First-principles data

methyl-terminated amorphous SiO<sub>2</sub> with residual OH (2.8 Si-CH<sub>3</sub> and 1.4 OH per nm²), a model of SiOCH, bis(ethylcyclopentadienyl)ruthenium adsorbed on a full inhibitor layer of (diethylamino)trimethylsilane (bound by SiMe3(NEt2) + H* → SiC3H9* + C4H11N; 0.7 per nm²), cell footprint 1.45 nm² / r2SCAN+rVV10 (remark: one patch of a glass that a learned potential made; the slab may have a lower form) / shortest distance from the molecule's H to the surface's O: 2.32 Å / Δz of the precursor's Ru from the undisturbed layer's top heavy atom, positive above it: 0.1 Å / net Bader charge of the adsorbed molecule: 0.01 e